Computed values

PBEsol on r2SCAN+rVV10 geometries predicts that the 12-formula-unit anatase TiO$_{2}$ cell containing 2 B_Ti and 1 oxygen vacancy (V_O) (lowest arrangement found, stress-free, space group P1, the ideal anatase cell's axes a ≤ b) (remark: not checked against measurements) has a mean Born effective charge of B along a of 3.01 e, a mean Born effective charge of B along b of 2.79 e, a mean Born effective charge of B along c of 2.84 e, a mean Born effective charge of Ti along a of 6.01 e, a mean Born effective charge of Ti along b of 5.91 e and a mean Born effective charge of Ti along c of 5.32 e. PBEsol on r2SCAN+rVV10 geometries gives a rutile TiO$_{2}$ supercell (8 formula units) with 1 B substituting for Ti and 1 F for O (lowest arrangement found, stress-free, space group P1, the ideal rutile cell's axes a ≤ b) (remark: not checked against measurements) a mean Born effective charge of B along a of 3.32 e, a mean Born effective charge of B along b of 1.43 e, a mean Born effective charge of B along c of 3.66 e, a mean Born effective charge of Ti along a of 5.65 e, a mean Born effective charge of Ti along b of 5.70 e and a mean Born effective charge of Ti along c of 6.88 e.